First-principles data

Calculations on an O atom (bonded to 3 In and 1 Zn; 3.89 Å from the defect) at interstitial H (charge -1; as H on metal; nearest metals In at 1.8 Å, Zn at 1.9 Å, In at 2.5 Å, In at 2.8 Å and Zn at 2.8 Å) in amorphous In-Zn-O with In:Zn = 1:1 with LAK on r2SCAN geometries (remark: such values missed their lab check; a learned potential made the glass; usually not the lowest form at this charge) yield a ¹⁷O quadrupole coupling constant (C_Q) of -1.68 MHz. Calculations on interstitial H in ZrC (Fm-3m) (most stable site, H next to 1 C) with r²SCAN yield a ħω_min of the three H normal modes (frozen host) of 155 meV, an energy quantum of the second-highest of the three localised hydrogen vibrations with the host held fixed of 155 meV and a highest vibrational mode energy ħω of H (host atoms fixed) of 293 meV. Calculations on MoO2Br2 adsorbed on β-Si3N4(0001) with 6.0 OH and 6.0 NH per nm² (1.50 nm² cell) with optB88-vdW//r2SCAN+rVV10 (remark: not checked against measurements; the slab has a lower form) yield a ΔE_ads for the molecularly adsorbed state (negative = stable) of -0.83 eV. With a collision-limit estimate on CCSD(T)//PBE0-D3(BJ), we obtain for the gas-phase reaction InBr3(thf) → InBr3 + THF (thf: tetrahydrofuran) (remark: not checked against measurements) an upper bound on log10(k∞/s⁻¹) at 200 °C of 6.2, an upper bound on log10(k∞/s⁻¹) at 300 °C of 8.3 and an upper bound on log10(k∞/s⁻¹) at 400 °C of 9.8. With HSE06 on r2SCAN geometries, we obtain for the 3C polytype of SiC (F-43m) in which arsenic substitutes for 1.56% of the carbon atoms (7.6×10²⁰ dopants per cm³) (periodic array of neutral dopants, at the undoped r2SCAN lattice, no spin-orbit coupling) (remark: not checked against measurements; the Fermi level is uncertain) a Fermi energy measured from the bottom of the conduction band of 0.406 eV. With rev-vdW-DF2 on r2SCAN+rVV10 geometries, we obtain for one Au atom on free-standing monolayer 1H-WS2 with a vacancy of one W and three of its S neighbours (cut from the upper face) (remark: not checked against measurements; from below, a trap on the path costs more to leave; leaving the opening costs more) an activation energy for passing through the sheet from above, starting from the landing site of 0.41 eV and an energy barrier for penetration through the sheet from below, measured from the landing site of 0.32 eV. With r²SCAN, we obtain for an In atom (neighbours O at 2.01, 2.02, 2.11 and 2.16 Å; nearest metal Ga at 3.34 Å; 4.11 Å from the defect) at an O vacancy (charge +1; the missing O was bonded to 1 In and 2 Ga; nearest metals Ga at 1.7 Å, In at 2.1 Å, Ga at 2.3 Å, Ga at 3.2 Å and Ga at 3.7 Å) in amorphous In-Ga-Zn oxide (In:Ga:Zn = 2:3:1) (remark: not checked against measurements; a learned potential made the glass; this method's Ga and In couplings were 30 to 70% too small in two measured radicals; the isotropic part lacks core polarization; this form is never the stable one in HSE06) an isotropic hyperfine parameter a for In-115 of 74.5 MHz, a ¹¹⁵In hyperfine coupling tensor principal component (smallest in magnitude) of 72.9 MHz, a second-strongest principal hyperfine coupling to the indium-115 nucleus of 73.4 MHz and a ¹¹⁵In hyperfine interaction along the principal axis of strongest coupling of 77.3 MHz. With r²SCAN, we obtain for the Σ19 (331)[1-10] symmetric tilt grain boundary in rock-salt TaC a closest C-C approach of 1.47 Å, a minimum C–Ta separation of 2.12 Å and a closest Ta-Ta approach of 2.95 Å. With r²SCAN, we obtain for near-interfacial V_O defect containing 2 added H atoms, a-HfO2 on a-In2O3 (2.0 Å into the amorphous HfO2 from interface 1) (remark: one site in one model; a lower structure may be missing; the passivant doesn't stay bonded at the defect; binding against interstitial H probably comes from the glass's unlike sites, not an attraction; not checked against measurements) an energy gained by binding 2 separate interstitial H atoms from 5.4 Å into a-HfO2 (positive if bound), E_F at the middle of the a-In2O3 band gap of 0.91 eV. Calculations on the reaction [C2H3O2]* + Ru(acac)3 → acac* + [C2H3O2]Ru(acac)2 (Ru(acac)3 = tris(acetylacetonato)ruthenium) at a full inhibitor layer of acetic acid (bound by AcOH + OH* → C2H3O2* + H2O; 3.4 per nm²), less one molecule per cell, on non-crystalline SiO2 with 4.1 surface OH groups per square nanometer (1.45 nm² cell, gas at 10 Pa) with transition-state theory on HSE06-D3(BJ)//r2SCAN+rVV10 (remark: not checked against measurements; crowded by its periodic images; one patch of a glass that a learned potential made; the slab has a lower form; with estimated vibrations) yield a common logarithm of the net per-site reaction rate in s⁻¹ at 150 °C, competition from other reactions ignored of -20.6, a common logarithm of the net per-site reaction rate in s⁻¹ at 250 °C, competition from other reactions ignored of -17.7 and a common logarithm of the net per-site reaction rate in s⁻¹ at 350 °C, competition from other reactions ignored of -15.6. Calculations on Sb in place of one W atom 3.1 Å below the Si-terminated tetragonal WSi2(112) surface with rev-vdW-DF2 (remark: this method missed its lab check on pure metals; metastable, as a structure with a displaced host atom lies over 1 eV lower) yield an E_subst for Sb replacing W, with μ(Sb) = E(SbH3, gas) − (3/2)E(H2, gas) and μ(W) = E(solid W) per atom of 2.54 eV and a segregation energy E_seg with respect to the same type of site at a depth of 5.1 Å (negative if this site is favoured) of -1.03 eV. With r²SCAN, we obtain for an O atom (bonded to 3 In; to 4 In without the defect; 2.99 Å from the defect) at interstitial H (charge +1; as a hydroxyl; nearest metals In at 2.5 Å, In at 2.7 Å, In at 2.8 Å, In at 2.8 Å and In at 2.9 Å) in amorphous In-Zn-O with In:Zn = 5:1 (remark: such values missed their lab check; a learned potential made the glass; the sign means little, as η is near 1) a ¹⁷O quadrupole coupling constant (C_Q) of 2.26 MHz and a quadrupolar asymmetry of 0.96. With ωB97M-V//ωB97X-D3(BJ), we obtain for the loss of SiH3 from Si(SiH3)F to give SiF in the gas phase (remark: not checked against measurements) a bond dissociation energy (BDE) at 0 K of 2.45 eV. With HSE06, we obtain for La on Zr's site in monoclinic ZrO2 (P21/c) (charge 0, spin 1/2, about C1 symmetry, nucleus: Zr with 7 O at 2.03 to 2.47 Å, 2.05 Å from the atom with the most spin) (remark: a lower, rearranged state exists; the isotropic part lacks core polarization) a b(⁹¹Zr) (axial hf coupling, A∥ = a + 2b) of 0.85 MHz. Calculations on a Zn atom (bonded to 3 O and 1 H; to 4 O without the defect; 1.82 Å from the defect) at an O vacancy holding one H (charge +1; as H on metal; the missing O was bonded to 1 In, 2 Ga and 1 Zn; nearest metals Ga at 1.8 Å, Zn at 1.9 Å, In at 2.6 Å, Ga at 2.9 Å and Ga at 3.3 Å) in amorphous phase of In-Ga-Zn-O with 1:3:6 cation stoichiometry with LAK on r2SCAN geometries (remark: such values missed their lab check; a learned potential made the glass; includes a lasting rearrangement of the glass) yield a ⁶⁷Zn C_Q of 23.1 MHz. With rev-vdW-DF2, we obtain for the reaction AlH3(N(CH3)3)(g) + 1/2 [RhCl(CO)2]2(g) → Rh(s) + AlCl(g) + N(CH3)3(g) + 2 CO(g) + 3/2 H2(g) (remark: this method missed its lab check, putting depositions too far uphill) a ZPE-uncorrected reaction energy (electronic energies only) of 2.00 eV, a reaction free energy ΔG(T = 200 °C, p_i = 1 bar for each gas) of -0.81 eV, a reaction free energy ΔG(T = 300 °C, p_i = 1 bar for each gas) of -1.34 eV and a reaction free energy ΔG(T = 400 °C, p_i = 1 bar for each gas) of -1.88 eV.